{"formula": "homogeneous gas reaction in which Ru(CO)4 oxidatively adds GeH4 to afford RuH(GeH3)(CO)4", "xc": "ωB97X-D3(BJ)", "Ge–H distance in the product (broken bond) [Å]": 2.77, "BO_Mayer(Ge–H) of the broken bond in the product": 0.00, "Ru-Ge distance in the product (new bond) [Å]": 2.51, "Mayer bond order of the new Ru-Ge bond in the product": 0.74, "Ru-H distance in the product (new bond) [Å]": 1.63, "Mayer bond order of the new Ru-H bond in the product": 0.83}
{"formula": "gas-phase conversion of GeH(NH2)3 to Ge(NH2)4 via protonolysis by NH3 with release of H2", "xc": "ωB97X-D3(BJ)", "reacting Ge-H bond length in reactant 1 [Å]": 1.54, "BO_Mayer(Ge–H) of the reacting bond in reactant 1": 0.93, "Hirshfeld charge of Ge in the first reactant [e]": 0.47, "second reactant's reacting H–N bond length [Å]": 1.01, "MBO(H–N) for the reacting bond in the second reactant": 1.00}
{"formula": "transition state in the aqueous oxidation of the Ge-H bond of Ge(SiH3)3-H (a cluster model of SiGe) by H2O2 with F⁻", "case": "3 further explicit waters, etchant at 1 mol/L, its parts already together, one-step oxidation; at this point: Ge-O forms, H-O forms, Ge-H breaks, O-O breaks and H transfer", "xc": "B3LYP-D4/C-PCM", "Ge–H(leaving group) distance [Å]": 1.670, "imaginary-mode frequency ν_i (magnitude) [cm^-1]": 834, "forming Ge–O bond distance [Å]": 2.938, "∠(incoming group···central atom–leaving group) [°]": 9}